1. tetragonal Nb2W(001) surface (I4/mmm, tetragonal), thickness t = 14.6 Å: DFT-LDA density of states within about 0.2 eV of the Fermi level 1.113 states/eV per atom
2. trigonal Mg3Y2Au4(10-10) surface (P-3m1, trigonal), thickness t = 4.1 Å: r2SCAN meta-GGA density of states within about 0.2 eV of the Fermi level 0.521 states/eV per atom